compound & system & method & remark & transition level (+/-) below E_c [eV] & E_CBM − ε(+1/-1), with any energy-lowering hop made in each charge state [eV] \\
\hline
interstitial hydrogen in amorphous indium titanium oxide (In:Ti = 5:1) & average over sites & HISS & a learned potential made the glass; not checked against measurements; single trapped electrons weren't searched, and may be lower in hybrids; some of its traps are shallow in r2SCAN, and may ionise in a larger cell & -0.33 & -0.34 \\